DFT results

monoclinic VCdI4 [C2/m, #12]; r2SCAN+U+rVV10; effective mass of electrons at an angle of 6° to the crystallographic c axis 0.41 m_e; conduction-band effective mass along b 0.56 m_e; m_e* at 6° from the (100) plane normal 2.5 m_e